Task: estimate the Pollmann-Büttner model on r2SCAN, with the ions' screening result for CsTl3I4 (R-3m).
Answer: direct exciton binding energy including phonon screening 0.1344 eV and exciton radius for the direct transition with phonon screening 8.1 Å